DFT results

r²SCAN+D4 run on trigonal Li4BiCuS4 [P-3m1, No. 164] finished: calculated least direct gap = 1.51 eV
HSE06 run on monoclinic CsHgOF [C2/m, No. 12] finished: calculated least direct gap = 3.90 eV, density = 5.27 g/cm³, energy above competing phases = 48 meV/atom